Simulation summary

6H-CdI$_2$ [P$\bar{3}$m1, no. 164], free-standing 2D crystal, 1 layer / DFT-PBEsol / EA: 3.93 eV
GaP (110), 5.8 Å film / DFT-PBEsol / EA: 5.07 eV [experiment: electron affinity = 3.45 eV (single crystal, (110) face, cleaved surface, approximate preliminary value, photoemission)]
BaZn$_2$As$_2$, thin film exposing the (101) face, about 12 Å thick (on the ordered crystal's own axes) / DFT-PBE / EA: 3.99 eV
ordered Ga$_{0.5}$Al$_{0.5}$P (11$\bar{2}$0) [P3m1, no. 156], 9.7 Å film / DFT-PBE / EA: 3.93 eV
SnSi$_2$CGe$_2$ (100) [Imm2, no. 44], 3.8 Å film / DFT (LDA) / EA: 4.32 eV
ordered Hf$_{0.5}$Ti$_{0.5}$O$_2$ (010) [P2$_1$/m, no. 11], 7.3 Å film / DFT-PBE / EA: 3.92 eV
ordered Ca$_2$Si$_{0.5}$Ge$_{0.5}$ (101) [P4/mmm, no. 123], 8.2 Å film / DFT-PBEsol / EA: 2.10 eV
SnS$_2$, selenium substituting for sulfur ($\mathrm{Se_{S}}$) in a sheet, 1 in 24 / DFT-PBE / EA: 5.22 eV
Mg$_2$Si, thin film exposing the (111) face, about 15 Å thick, with Be for the outermost Mg / AM05 / EA: 4.50 eV
beta-Si$_3$N$_4$ (0001) [P6$_3$/m, no. 176], 5.9 Å film / DFT-PBE / EA: 3.95 eV [experiment: Si3N4 (amorphous): electron affinity = 2 eV]
KAgSb$_2$S$_4$ (100) [C2, no. 5], 6.8 Å film / DFT-r2SCAN / EA: 3.06 eV
SnPtS2Se2 [Pm], sheet, 3 layers / DFT-PBE (remark: doubtful) / EA: 4.37 eV
ferroelectric LiTaO$_3$ (11$\bar{2}$0) [R3c, no. 161], 10.4 Å film / DFT-r2SCAN / EA: 3.11 eV
BaTlSiH (11$\bar{2}$0) [P3m1, no. 156], 11.3 Å film / DFT-PBEsol / EA: 3.42 eV
InGa2Al2Sb5 [Imm2], (100) surface, 8.9 Å film / PBE+D3 / EA: 3.85 eV
Bi$_3$SbSeTe$_5$ (010) [Cm, no. 8], 8.6 Å film / LAK / EA: 4.16 eV